Computed values

[r²SCAN] tetragonal Fe₃B (I-4, #82), (101) surface plane, slab: large: r²SCAN adsorption energy of S = -2.90 eV